DFT results

Compound & Space group & System & Theory & Remark & Result \\
\hline
N1 Ti1 & #225 & Rh in solid solution, chemical potentials bounded by the elemental phases or spontaneous vacancy formation, competing compounds not considered & r²SCAN & this method missed its lab check & equilibrium activation energy of diffusion by Ti vacancies, from its most stable site (Ti-rich) 5.86 eV; equilibrium activation energy of diffusion by N vacancies, from its most stable site (Ti-rich) 3.37 eV; equilibrium activation energy of diffusion by Ti vacancies, from its most stable site (N-rich) 2.79 eV; equilibrium activation energy of diffusion by N vacancies, from its most stable site (N-rich) 9.16 eV \\
Si3 Ti5 & #193 & Os in solid solution, chemical potentials bounded by the elemental phases or spontaneous vacancy formation, competing compounds not considered & PBEsol on r2SCAN geometries & the same calculation in r2SCAN missed its lab check & equilibrium activation energy of diffusion by Ti vacancies, from its most stable site (Ti-rich) 6.54 eV; equilibrium activation energy of diffusion by Ti vacancies, from its most stable site (Si-rich) 4.77 eV \\
TiB2 & P6/mmm & dissolved K, rich limits set by the pure elements or spontaneous vacancies, ignoring other compounds & PBEsol on r2SCAN geometries & the same calculation in r2SCAN missed its lab check; may not be converged with the cell's size; this route is in doubt & equilibrium activation energy of diffusion by Ti vacancies, from its most stable site (Ti-rich) 11.02 eV; equilibrium activation energy of diffusion by Ti vacancies, from its most stable site (B-rich) 7.63 eV \\
TiC & Fm-3m & dissolved Ca, rich limits set by the pure elements or spontaneous vacancies, ignoring other compounds & r²SCAN & this method missed its lab check; this route is in doubt & equilibrium activation energy of diffusion by Ti vacancies, from its most stable site (Ti-rich) 8.03 eV; equilibrium activation energy of diffusion by Ti vacancies, from its most stable site (C-rich) 7.22 eV \\
TiSi2 & Cmcm & dissolved Ni, rich limits set by the pure elements or spontaneous vacancies, ignoring other compounds & PBEsol on r2SCAN geometries & the same calculation in r2SCAN missed its lab check & equilibrium activation energy of diffusion by Ti vacancies, from its most stable site (Ti-rich) 10.43 eV; equilibrium activation energy of diffusion by Si vacancies, from its most stable site (Ti-rich) 1.72 eV; equilibrium activation energy of diffusion by Ti vacancies, from its most stable site (Si-rich) 5.39 eV; equilibrium activation energy of diffusion by Si vacancies, from its most stable site (Si-rich) 2.73 eV \\